Computed values

DFT (PBEsol) gives As1 Ga1 Na1 [C2/m, #12] a lattice constant a of 9.727 Å, a lattice constant b of 3.988 Å, a lattice constant c of 7.221 Å, a density of 4.032 g/cm³, a mean distance to the nearest neighbour of 2.644 Å and a β of the conventional cell of 99.71 °. hybrid DFT (HSE06) gives Mo1 N2 Ta1 [P-6m2, #187] a volume of 10.3 Å³/atom. SevenNet-l3i5 (machine-learned potential) gives ZrHfCrC [P-6m2] an elastic constant C44 of 31.40 GPa, a Poisson's ratio (Hill average) of 0.375, a longitudinal speed of sound in a polycrystal of 4.583 km/s, a transverse speed of sound in a polycrystal of 2.051 km/s and an elastic Debye temperature of 275.8 K. PET-OMat-S (machine-learned potential) gives Ga2 In2 N1 Sb3 [P3m1, #156] a volume of 28.6 Å³/atom.